DFT results

formula; space group; system; functional; remark; electron affinity [eV]
BaSrCu2O4; Amm2; (100) surface, SrCuO2-terminated, with BaCuO2 beneath, from the bulk band edges; HSE06; -; 1.57
Ba3CaSi2; Ibam; (110) surface, terminated by half a plane of Ba, with Ba beneath, from the bulk band edges; HSE06; -; 1.70
calcite-type vanadium(III) borate; -; (10-11) surface, terminated by half a plane of BO, with O beneath, from the bulk band edges; r²SCAN+U; -; 4.97
elpasolite Cs2NaBiF6; Fm-3m; (110) surface, terminated by half a plane of F, with Cs2NaBiF2 beneath, from the bulk band edges; HSE06; -; 1.13
Dy2O3; Ia-3; (111) surface, ending in 3 O over 3 O and 3 O, from the bulk band edges; r2SCAN; 4f levels left out; 1.74
germanium(IV) oxide; Pna21; (010) surface, O-terminated, with Ge, O and O beneath, from the bulk band edges; HSE06; -; 5.48
β-BaV2(P2O7)2; -; (001) surface, O-terminated, with PO beneath, from the bulk band edges; HSE06; -; 5.65
stannite-type Cu2CdSiTe4; -; (110) surface, terminated by half a plane of Cu, with Te beneath, from the bulk band edges; HSE06; -; 4.14
Hg2SnS2Br2; P21/c; (001) surface, terminated by 2 Br (out of HgBr2), with Sn, S and Sn beneath, from the bulk band edges; HSE06; -; 3.68
orthorhombic Ba2SiO4; Pnma; (100) surface, ending in Ba over 3 O, Si and BaO, from the bulk band edges; HSE06; -; -0.39
NaCa2IO6; P21/c; (011) surface, terminated by half a plane of Na, with O beneath, from the bulk band edges; HSE06; -; 1.22
Ca2MnHfO6; P21/c; (10-1) surface, O-terminated, with O and O beneath, from the bulk band edges; HSE06; -; 3.49
Sr2Sc2(B2O5)(BO3)2; P-1; (01-1) surface, Sr-terminated, with O beneath, from the bulk band edges; HSE06; -; -0.08
MgGa4O7; C2/c; (31-1) surface, terminated by 2 O, with Ga2O beneath, from the bulk band edges; r2SCAN; -; 4.47
NaNb3O8; Ibam; (110) surface, ending in 2 O over O and Na2Nb2, from the bulk band edges; r2SCAN; -; 3.85
diopside (calcium magnesium disilicate); C2/c; (110) surface, terminated by O (out of SiO2), with SiO (out of SiO2) and O beneath, from the bulk band edges; r2SCAN; -; 2.60
LiSr2Al(CN2)4; C2/c; (11-1) surface, terminated by 2 Sr, with N beneath, from the bulk band edges; HSE06; -; 0.77
cadmium diphosphate; P-1; (011) surface, terminated by half a plane of O, with Cd beneath, from the bulk band edges; HSE06; -; 3.80
TaRuSb; F-43m; (100) surface, terminated by half a plane of Ru, with TaSb beneath, from the bulk band edges; r2SCAN; -; 3.51
tetragonal calcium titanium trioxide; -; (001) surface, TiO2-terminated, with CaO beneath, from the bulk band edges; r2SCAN; -; 3.86
Cd2OS; Cm; (30-1) surface, terminated by 2 Cd, with CdO2S2 beneath, from the bulk band edges; r2SCAN; -; 5.28
Rb2C6O4Br2·2H2O; P21/c; (11-1) surface, terminated by Br (out of BrH), with half a plane of Rb2O2, H (out of BrH) and OH beneath, from the bulk band edges; HSE06; -; 3.13
Cu2ZnSiTe2Se2; Fmm2; (111) surface, ending in half a plane of Zn over Te, from the bulk band edges; HSE06; -; 3.83
SrZnTi2O6; C2/c; (010) surface, Zn-terminated, with 2 O and Sr beneath, from the bulk band edges; r2SCAN; -; 2.28
NaMn(CN)3; R-3; (01-12) surface, ending in N over NaC, from the bulk band edges; r2SCAN; -; 5.01
Mn3Sb4(N2H4)2(OH)2S8; P-1; (100) surface, ending in SbH2S over H, from the bulk band edges; HSE06; -; 3.09
Ba2BiAlS5; Pnma; (011) surface, BaS-terminated, with BiS2 beneath, from the bulk band edges; r²SCAN+rVV10; -; 2.30
Zn2(BO3)(OH); P21; (10-1) surface, OH-terminated, with Zn beneath, from the bulk band edges; HSE06; -; 1.53
MnF5; Pnma; (110) surface, terminated by 2 F, with 3 F beneath, from the bulk band edges; r²SCAN+rVV10; The electron affinity lies outside the usual range, so it may be wrong; 9.40
olivine-type Ca2SiSe4; -; (100) surface, Ca-terminated, with 2 Se beneath, from the bulk band edges; HSE06; -; 3.45
disodium manganese diphosphate; P-1; (001) surface, NaO-terminated, with P beneath, from the bulk band edges; r²SCAN+U; -; 0.15
AgInAl4Te8; C2; (001) surface, terminated by half a plane of Te, with Te and AgAl beneath, from the bulk band edges; HSE06; -; 4.89